PBEsol on HSE06 geometries predicts that Nb on Hf's site next to interstitial O in monoclinic HfO2 in P21/c (charge 0, spin 1/2, about C1 symmetry, nucleus: O with 3 Hf at 2.05 to 2.10 Å, 4.4 Å from the atom with the most spin) (remark: this charge is never the stable one) has an isotropic hyperfine parameter a for ¹⁷O of -4.99 MHz, a uniaxial hyperfine constant b of the oxygen-17 nucleus (A∥ = a + 2b) of -4.29 MHz and a spin density integrated over the atom's Voronoi cell of 0.026 electrons.